Simulation summary

Within r2SCAN+rVV10, trigonal In2Te3 (space group No. 164) is found to have a net magnetization of 0.00 Bohr magnetons per atom.
Within HSEsol, monoclinic Sr2F5 (space group No. 12) is found to have a net magnetization of 0.00 Bohr magnetons per atom.
δ-CaTeO3 was studied in r2SCAN+rVV10, where its net magnetization equals 0.00 Bohr magnetons per atom.
Within r²SCAN, rhombohedral Ba12MgAu7 (space group No. 148) is found to have a net magnetization of 0.00 Bohr magnetons per atom.
Zn3BeSe4 (space group P-43m) was studied in HSE06, where its net magnetization equals 0.00 Bohr magnetons per atom.
Within r²SCAN, tetragonal KAg9Zn2 (space group No. 141) is found to have a net magnetization of 0.00 Bohr magnetons per atom.
Within r²SCAN, cubic MnPtBe2 (space group No. 225) is found to have a net magnetization of 0.87 Bohr magnetons per atom.
Zr2Nb2Pt (space group I4/mmm) was studied in r²SCAN, where its net magnetization equals 0.00 Bohr magnetons per atom.
BiMg8In7Se16S4 (space group P3m1) was studied in HSE06+D3, where its net magnetization equals 0.00 Bohr magnetons per atom.
orthorhombic Cu2GeTeS2 (space group No. 36) was studied in r²SCAN, where its net magnetization equals 0.00 Bohr magnetons per atom.
Within r2SCAN+D4, 1T-PtSe2 (space group P-3m1) is found to have a net magnetization of 0.00 Bohr magnetons per atom.
IrSi64 (space group R-3m) was studied in revTPSS, where its net magnetization equals 0.00 Bohr magnetons per atom.